Compound, Space group, Functional, E_form [eV per atom]
Nb9Sn4C6, R-3m, r2SCAN+rVV10, -0.52